Simulation summary

* Cl-terminated Si(001)-(2×1) except at the reaction site, reaction SiH2Cl2(g) → SiHCl2* + H* (dissociative adsorption) at the two atoms of one dimer (bare Si and bare Si), surface cell area 2.36 nm²: transition-state theory on HSE06-D3(BJ)//r2SCAN+rVV10 with a ωB97M-V cluster correction (remark: r2SCAN+rVV10 missed its lab check on barriers) log10 k (s⁻¹) for barrier crossing from the adsorbed state, 800 °C 9.7, log10 k (s⁻¹) for barrier crossing from the adsorbed state, 1000 °C 10.1